Calculated properties

baddeleyite-type HfO$_{2}$, pair made of interstitial H and a N dopant on an O site, O sublattice position coordinated by 4 Hf atoms, mean separation 2.20 Å, total spin magnetization 1 μB (charge state -1), 0 μB (charge state -2), metastable state of the -1 defect; r²SCAN (remark: one charge is never the lowest (negative U); the pair isn't bound at some charges; the host also self-traps holes; from an extrapolated curve; such barriers missed their lab check, and real ones can be far lower); classical capture barrier from the configuration-coordinate curves (hole capture at charge -2): 0.13 eV